DFT results

Compound; Symmetry; Theory; Result
Bi2MnTiO6; R3; r2SCAN+U; "mean Bader basin volume (Bi) 18.2 Å³; mean Bader basin volume (Mn) 9.9 Å³; mean Bader basin volume (Ti) 7.0 Å³; mean Bader basin volume (O) 13.1 Å³"
K2Pb2O3; I2_13; r²SCAN; "mean Bader basin volume (K) 19.7 Å³; mean Bader basin volume (Pb) 29.9 Å³; mean Bader basin volume (O) 17.2 Å³"
Mg4AgZn3; R-3m; r²SCAN; "mean Bader basin volume (Mg) 6.3 Å³; mean Bader basin volume (Ag) 31.1 Å³; mean Bader basin volume (Zn) 27.8 Å³"
Ni3Ge2; Pmma; r²SCAN; "mean Bader basin volume (Ni) 11.1 Å³; mean Bader basin volume (Ge) 14.6 Å³"
CaSnN2; I-42d; r²SCAN; "mean Bader basin volume (Ca) 13.1 Å³; mean Bader basin volume (Sn) 14.5 Å³; mean Bader basin volume (N) 17.7 Å³"
AcSnRuO6; P-31c; r²SCAN; "mean Bader basin volume (Ac) 22.8 Å³; mean Bader basin volume (Sn) 10.1 Å³; mean Bader basin volume (Ru) 9.9 Å³; mean Bader basin volume (O) 14.8 Å³"
CoZn2; Cmcm; r²SCAN; "mean Bader basin volume (Co) 12.8 Å³; mean Bader basin volume (Zn) 12.2 Å³"
Ag2Cr2PS6; C2/m; r²SCAN; "mean Bader basin volume (Ag) 23.5 Å³; mean Bader basin volume (Cr) 9.5 Å³; mean Bader basin volume (P) 11.0 Å³; mean Bader basin volume (S) 22.9 Å³"
Cu3Cr4S8; R3m; r²SCAN; "mean Bader basin volume (Cu) 13.4 Å³; mean Bader basin volume (Cr) 9.6 Å³; mean Bader basin volume (S) 22.1 Å³"
Co4GaAl3; Pmmm; r²SCAN; "mean Bader basin volume (Co) 16.2 Å³; mean Bader basin volume (Ga) 11.7 Å³; mean Bader basin volume (Al) 5.0 Å³"
La4Pd3Cu; Pmm2; r²SCAN; "mean Bader basin volume (La) 24.2 Å³; mean Bader basin volume (Pd) 27.9 Å³; mean Bader basin volume (Cu) 24.2 Å³"
SrMnS2; Cmcm; r²SCAN; "mean Bader basin volume (Sr) 19.0 Å³; mean Bader basin volume (Mn) 13.2 Å³; mean Bader basin volume (S) 30.5 Å³"